Computed values

## Hf3Mo3CN5 (No. 156)
GGA-PBE results
DOS near E_F (about ±0.4 eV): 0.498 states/eV per atom